Calculated properties

Formula	Symmetry	Theory	Result
Ce2Cl12Cs5	C2/m	r2SCAN+U	local magnetic moment on Ce 0.54 Bohr magnetons
FeIrO6Pd	P-31c	r2SCAN+U	local magnetic moment on Fe 3.81 Bohr magnetons; local magnetic moment on Pd 0.12 Bohr magnetons; local magnetic moment on Ir -0.63 Bohr magnetons; local magnetic moment on O -0.06 Bohr magnetons
LiO6Pu2Rb3	C2/m	r2SCAN+U	local magnetic moment on Pu 3.59 Bohr magnetons
InNpS6Sr2	P21/c	r2SCAN+rVV10	local magnetic moment on Np 2.33 Bohr magnetons
CeNa2PaSe4	P2/m	r2SCAN+rVV10	local magnetic moment on Ce 1.12 Bohr magnetons; local magnetic moment on Pa 1.33 Bohr magnetons
Ag2Ba8Rh	C2/m	r2SCAN+rVV10	local magnetic moment on Rh 0.05 Bohr magnetons
CuF6Fr2	I4/mmm	r2SCAN	local magnetic moment on Cu 0.52 Bohr magnetons
GaMn5Ti6	Immm	r2SCAN	local magnetic moment on Ga -0.05 Bohr magnetons
Na5Ce2F12	C2/m	r2SCAN+U	local magnetic moment on Ce 0.48 Bohr magnetons
CoHfO6Sr2	P4/mmm	r2SCAN+U	local magnetic moment on Co 2.49 Bohr magnetons
C22H16CoN14S2	P-1	r2SCAN+rVV10	local magnetic moment on Co 2.57 Bohr magnetons
Cs2HgOsF6	C2/m	r2SCAN	local magnetic moment on Os 1.01 Bohr magnetons
Ca2CrO6Zr	P21/c	r2SCAN+U	local magnetic moment on Cr 1.70 Bohr magnetons
Cl9Mn2NaTl3	P-3m1	r2SCAN+U+rVV10	local magnetic moment on Mn 4.15 Bohr magnetons
C18H12ClCu2N4O2	Ama2	r2SCAN+rVV10	local magnetic moment on O 0.05 Bohr magnetons
Br6GaKU	P-31c	r2SCAN+U	local magnetic moment on U 1.97 Bohr magnetons
Ni14RuGe	Amm2	r2SCAN	local magnetic moment on Ru 0.76 Bohr magnetons
Cl6Li2NaU	R3	r2SCAN+U	local magnetic moment on U 2.72 Bohr magnetons
Zn4CrSe5	Cm	r2SCAN	local magnetic moment on Cr 3.47 Bohr magnetons
Gd2Ge2OSr2	I4/mmm	r2SCAN	local magnetic moment on Gd 6.92 Bohr magnetons; local magnetic moment on Ge -0.11 Bohr magnetons; local magnetic moment on O -0.04 Bohr magnetons
B2Co5Sc2Sn	P4/mbm	r2SCAN	local magnetic moment on Sc -0.13 Bohr magnetons; local magnetic moment on B -0.03 Bohr magnetons
Ag2BiCl6	P42/mnm	r2SCAN+rVV10	local magnetic moment on Ag 0.22 Bohr magnetons
CsPdPu2S4	Cmcm	r2SCAN	local magnetic moment on Pd -0.35 Bohr magnetons; local magnetic moment on Pu 4.62 Bohr magnetons
Zr2FeCo	Fm-3m	r2SCAN	local magnetic moment on Zr -0.38 Bohr magnetons; local magnetic moment on Fe 1.50 Bohr magnetons; local magnetic moment on Co 1.38 Bohr magnetons
Ce6PaS12	R-3	r2SCAN+rVV10	local magnetic moment on Ce 0.84 Bohr magnetons
CrGeO6Pt	P42nm	r2SCAN	local magnetic moment on Pt -0.04 Bohr magnetons; local magnetic moment on Cr 1.85 Bohr magnetons
FeO5Y2	Pnma	r2SCAN+U	local magnetic moment on Fe 3.28 Bohr magnetons
C16H8MnN10O4	P21/c	r2SCAN+rVV10	local magnetic moment on Mn 4.20 Bohr magnetons
BaCo6Cu2O24Sr7	Amm2	r2SCAN+U	local magnetic moment on Cu -0.19 Bohr magnetons
Sr2RuNbO6	P4/mmm	r2SCAN	local magnetic moment on Ru 0.70 Bohr magnetons
CsKMoF6	P-31c	r2SCAN+U	local magnetic moment on Mo 1.12 Bohr magnetons
Y2CuAs	Amm2	r2SCAN	local magnetic moment on Cu 0.04 Bohr magnetons